formula & symmetry & case & lab value & theory & remark & result \\
\hline
TaRuIrCo & Pmmm & - & - & BLYP & - & average DOS within approximately ±0.2 eV of the Fermi level 0.880 states/eV per atom; mean Fermi velocity ⟨v$_{F}$⟩ 3.993 10⁵ m/s \\
AgW$_{7}$ & C2/m & - & - & r2SCAN & - & average DOS within approximately ±0.2 eV of the Fermi level 0.443 states/eV per atom \\
CoSn$_{2}$ (cobalt distannide) & I4/mcm & +2.4% axial strain in the [100] direction & - & PBEsol & - & average DOS within approximately ±0.2 eV of the Fermi level 0.481 states/eV per atom; strain energy 6.019 meV/atom; uniaxial stress (tension positive) 4.529 GPa \\
CuW$_{2}$ & Fmmm & in the unit cell of W$_{2}$Ag & - & LDA & - & average DOS within approximately ±0.2 eV of the Fermi level 0.678 states/eV per atom; mean Fermi velocity ⟨v$_{F}$⟩ 4.978 10⁵ m/s \\
Al$_{3}$Rh$_{2}$Mn & P4/mmm & in the unit cell of MnCo$_{2}$Al$_{3}$ & - & r2SCAN & - & average DOS within approximately ±0.2 eV of the Fermi level 0.330 states/eV per atom; spin polarisation of the electronic states near the Fermi level -16.05 %; largest on-site spin moment 2.109 μB \\
L12 FePt3 & Pm-3m & +1.6% biaxial strain in the (001) plane, other dimensions held & unstrained FePt3 (Pm-3m): ordered moment 3.3 μB (for Fe) & WC & not the ground state & average DOS within approximately ±0.2 eV of the Fermi level 1.143 states/eV per atom; mean Fermi velocity ⟨v$_{F}$⟩ 2.986 10⁵ m/s; spin polarisation of the electronic states near the Fermi level -38.61 %; largest on-site spin moment 3.201 μB \\
AgAuCaSr & F$\bar{4}$3m & - & - & LDA & - & average DOS within approximately ±0.2 eV of the Fermi level 0.670 states/eV per atom; mean Fermi velocity ⟨v$_{F}$⟩ 6.237 10⁵ m/s \\
CoMn$_{2}$Ge & F$\bar{4}$3m & - & - & HISS & doubtful: the run may have ended in a false, metastable or unconverged electronic or spin state & average DOS within approximately ±0.2 eV of the Fermi level 0.284 states/eV per atom; spin polarisation of the electronic states near the Fermi level -13.63 %; largest on-site spin moment 4.048 μB \\
MoNbV$_{2}$ & P4/mmm & - & - & LDA & - & average DOS within approximately ±0.2 eV of the Fermi level 1.311 states/eV per atom; mean Fermi velocity ⟨v$_{F}$⟩ 3.997 10⁵ m/s \\
YZrSn & P4/nmm & - & - & WC & - & average DOS within approximately ±0.2 eV of the Fermi level 0.834 states/eV per atom \\
Sc$_{2}$GeTe$_{4}$ & R$\bar{3}$m & - & - & LDA & - & average DOS within approximately ±0.2 eV of the Fermi level 0.993 states/eV per atom \\
Pt$_{5}$Mn & Cmmm & (010) in-plane biaxial strain of +2% & - & r²SCAN+rVV10 & - & average DOS within approximately ±0.2 eV of the Fermi level 0.818 states/eV per atom; spin polarisation of the electronic states near the Fermi level 21.29 %; largest on-site spin moment 4.176 μB \\
L12 TiPd3 & Pm-3m & +1.5% biaxial strain in the (111) plane & - & HSE06 & doubtful: the average over energy may be far from the value at the Fermi level itself, and can even change the other way & average DOS within approximately ±0.2 eV of the Fermi level 0.316 states/eV per atom \\
Ti3PtN & Pmmm & - & - & HSE06 & - & average DOS within approximately ±0.2 eV of the Fermi level 0.513 states/eV per atom \\
Mg$_{3}$AuPt$_{2}$ & P4/mmm & at 3 GPa & - & vdW-DF-C09 & - & average DOS within approximately ±0.2 eV of the Fermi level 0.260 states/eV per atom \\
Sn$_{2}$InZr & P4/mmm & - & - & r2SCAN & - & average DOS within approximately ±0.2 eV of the Fermi level 0.675 states/eV per atom; mean Fermi velocity ⟨v$_{F}$⟩ 5.966 10⁵ m/s; polarization-averaged intraband plasma energy 6.475 eV; in-plane Drude plasma frequency 6.384 eV; Drude ħω_p (c-axis component) 6.654 eV; product of resistivity and electron mean free path, averaged over directions 9.520 10⁻¹⁶ Ω m² \\